Simulation summary

| compound | symmetry | case | functional | remark | result | measured |
|---|---|---|---|---|---|---|
| CdPb3S2Se2 | R3m | uniaxial strain ∥ [11-20]: -3% | DFT (PBEsol) | - | calculated minimum direct energy gap 0.415 eV | - |
| Zn2BN2Cl | C2/c | - | PET-MAD-S 1.6 (machine-learned potential) | - | Voigt–Reuss–Hill shear modulus 33.22 GPa; Young's modulus E in the Hill approximation 89.12 GPa; Poisson's ratio from the Hill-averaged bulk and shear moduli 0.341; longitudinal wave speed c_L in a polycrystal 5.816 km/s; polycrystalline transverse sound velocity 2.855 km/s; Debye temperature (elastic) 396.8 K | - |
| Au5Ge | P-1 | - | DFT-LDA | - | near-Fermi-level density of states (DOS, window half-width ≈ 0.4 eV) 0.337 states/eV per atom | - |
| CdMgSi2P4 | I-4 | - | r2SCAN meta-GGA | - | Debye temperature (elastic) 434.3 K | - |
| GaInS2 | P3m1 | - | DFT-LDA | without LO-TO splitting | highest-frequency Γ mode without LO–TO splitting 330 1/cm | - |
| AuRb2Cs2Br3 | Cmmm | - | r²SCAN+D3(BJ) | - | heat of formation -1.66 eV atom⁻¹ | - |
| wurtzite GaP | P63mc | - | DFT-LDA | - | E − E_ZB 8.37 meV per atom | - |
| Cu4K4SeS3 | Imm2 | +2.4% biaxial strain in (010), no Poisson relaxation | DD-RSH-CAM | - | calculated energy gap 2.02 eV | - |
| Ga2InAg3Pd3Pt3 | Cmm2 | - | DFT (PBEsol) | - | average volume per atom 15.5 Å3/atom | - |
| NbHfCo4Si4 | Cmmm | uniaxial strain ∥ [100]: +2.4% | r2SCAN meta-GGA | - | lattice parameter along the a axis 5.286 Å; b-axis lattice constant 9.545 Å; cell length c 5.148 Å; volumetric mass density 7.921 g/cm^3; nearest-neighbor distance averaged over all atoms 2.336 Å; shortest Si–neighbor distance in the first coordination shell 2.213 Å | - |
| AgSrAsO4 | Cmcm | constrained to the CaAgAsO4 lattice | r2SCAN meta-GGA | - | nearest-neighbor distance averaged over all atoms 1.859 Å; average of the 6 shortest interatomic distances from the Sr site 2.404 Å | - |
| Pb4SSe2Te | Cmmm | - | LDA+U | doubtful: the gap is so narrow that the bands may be crossed or inverted | calculated energy gap 0.03 eV | - |
| Zn2GeSiAs4 | I-42m | - | vdW-DF3-opt2 | - | heat of formation -0.11 eV atom⁻¹ | - |
| La6As2SbBi3 | C2/m | - | DFT-LDA | doubtful: it includes the strain energy of another functional's geometry | heat of formation -1.21 eV atom⁻¹ | - |
| TaNbCo2Si2 | P-4m2 | +1.5% biaxial strain in the (001) plane | WC | - | calculated energy gap 0.91 eV | - |
| Ti3Al | I4/mmm | - | rSCAN | doubtful: it includes the strain energy of another functional's geometry | heat of formation -0.28 eV atom⁻¹ | Ti3Al (ε): formation enthalpy -110 kJ/mol |
| Hf4SbAs3Bi4 | I4mm | - | optB88-vdW | doubtful: the cell and its end members may not have kept one structure | formation energy referenced to the P4/nmm phases of HfAsBi and HfSbBi 19.65 meV per atom | - |
| Ga2CdS4 | I-4 | constrained to the CoGa2S4 lattice | DFT (PBEsol) | - | lowest zone-centre optic mode frequency (negative when imaginary) 81.16 1/cm | - |
| Zn2MnBa2P2O2 | I4/mmm | - | DFT (PBEsol) | - | lowest zone-centre optic mode frequency (negative when imaginary) 68.88 1/cm | - |
| In2AlN2Sb | P3m1 | - | r2SCAN meta-GGA | - | heat of formation -0.17 eV atom⁻¹ | - |
| Ga3CuAs2Se2 | P-4m2 | - | DFT-LDA | - | lowest zone-centre optic mode frequency (negative when imaginary) 56.40 1/cm | - |
| MgBaAs2 | P-6m2 | - | DFT (PBEsol) | - | heat of formation -0.70 eV atom⁻¹ | - |
| Cd3NCl2I | Pm | - | HSE06 hybrid DFT | - | calculated energy gap 1.96 eV | - |
| MgSr3O | Pm-3m | - | DFT (PBEsol) | - | near-Fermi-level density of states (DOS, window half-width ≈ 0.4 eV) 0.705 states/eV per atom; ω_max(Γ) of the simulation cell 194.1 1/cm | - |
| SnHgAg2S3Se | Cm | - | LAK | - | average volume per atom 27.1 Å3/atom | - |
| Pt3Ir6Zr2Hf | C2/m | - | HSE06 hybrid DFT | - | calculated energy gap 0.00 eV | - |
| In3BN2P2 | P-4m2 | +1.5% biaxial strain in (001), no Poisson relaxation | DFT-LDA | - | near-Fermi-level density of states (DOS, window half-width ≈ 0.2 eV) 0.116 states/eV per atom | - |
| MnZrBa2O6 | Fm-3m | - | HSE06 hybrid DFT | not the ground state | lowest zone-centre optic mode frequency (negative when imaginary) 129.6 1/cm | - |
| Ba3SrCa2S6 | Cm | - | r2SCAN meta-GGA | without LO-TO splitting | highest-frequency Γ mode without LO–TO splitting 279 1/cm | - |
| SnHg2GeP4 | I-4 | - | PET-MAD-S 1.6 (machine-learned potential) | - | bulk modulus B 67 GPa | - |
| MgLiCsO2 | C2/m | - | DFT (PBEsol) | - | lowest zone-centre optic mode frequency (negative when imaginary) 34.66 1/cm | - |
| Ga4InSb5 | Imm2 | - | HLE16 | - | calculated energy gap 0.00 eV | - |